clean (-111) face of HfO2 in the monoclinic phase, F atom (in F3S; bonded to S) of reacted SF4 (split into F3S (on Hf and O) and F (on Hf)), surface concentration Γ = 0.76 nm⁻² by PBEsol ΔSCF on r2SCAN+rVV10 geometries (remark: not checked against measurements; other products may be lower) → ΔBE F 1s vs. gaseous SF4 reference averaged over 4 F atoms bonded to S -1.26 eV